DFT results

Crystal & Case & Theory & Remark & Result \\
\hline
H at an interstitial site near the interface between HfO$_{2}$/SiO$_{2}$ and strained Si$_{0.75}$Ge$_{0.25}$(001) (in-plane lattice parameter of Si) & 0.1 Å into the Si0.75Ge0.25 from interface 1, the upper (001) face of Si0.75Ge0.25 against SiO2, bonded to 1 Ge + 1 Si at charge +1, bonded to 1 Si at charge -1 & HSE06 & one site in one model; this method missed its lab check; includes rebonding & position of the vertical +1 → 0 level above the top of the valence band of Si$_{0.75}$Ge$_{0.25}$ 0.88 eV; lattice relaxation energy following the vertical +1 → 0 transition 0.37 eV; position of the vertical 0 → +1 level above the top of the valence band of Si$_{0.75}$Ge$_{0.25}$ 0.15 eV; lattice relaxation energy following the vertical 0 → +1 transition 0.35 eV; total mass-weighted displacement, +1/0 6.3 amu^½ Å \\
Te on Si's site near the interface of pseudomorphic Si0.75Ge0.25 on Si(001) & 2.0 Å on the Si side of interface 1, site bonded to 4 Si atoms & HSE06 & one site in one model; this method missed its lab check & position of the vertical +2 → +1 level above the top of the valence band of Si$_{0.75}$Ge$_{0.25}$ 0.51 eV; lattice relaxation energy following the vertical +2 → +1 transition 0.03 eV; position of the vertical +1 → +2 level above the top of the valence band of Si$_{0.75}$Ge$_{0.25}$ 0.45 eV; lattice relaxation energy following the vertical +1 → +2 transition 0.03 eV; total mass-weighted displacement, +2/+1 0.6 amu^½ Å \\
Si vacancy near the interface of nitrided SiO2 on Si0.75Ge0.25(110) strained to Si & distance into Si$_{0.75}$Ge$_{0.25}$ from interface 1: 2.7 Å, first coordination shell of 2 Ge and 2 Si & HSE06 & one site in one model; one charge is only metastable; this method missed its lab check & position of the vertical -1 → -2 level above the top of the valence band of Si$_{0.75}$Ge$_{0.25}$ 1.11 eV; lattice relaxation energy following the vertical -1 → -2 transition 0.21 eV; position of the vertical -2 → -1 level above the top of the valence band of Si$_{0.75}$Ge$_{0.25}$ 0.70 eV; lattice relaxation energy following the vertical -2 → -1 transition 0.21 eV; total mass-weighted displacement, -1/-2 3.7 amu^½ Å \\